Task: estimate the harmonic transition-state theory on RPBE//rev-vdW-DF2 result for the reaction Ru(acac)2(CO)2* + H* → Ru(acac)(CO)2* + Hacac* on Ru(10-11) (Hacac: acetylacetone (enol), acac: acetylacetonate) (remark: the path may rise further; the barrier may be far too high, as the path may not begin at the reactant's lowest pose; only an estimate, as no saddle converged).
Answer: log10 of the forward rate constant in s⁻¹ (200 °C, per site at unit coverages) -2.6, log10 of the forward rate constant in s⁻¹ (300 °C, per site at unit coverages) 0.3, log10 of the forward rate constant in s⁻¹ (400 °C, per site at unit coverages) 2.3 and log10 of the backward rate constant in s⁻¹ (300 °C, per site at unit coverages) -7.0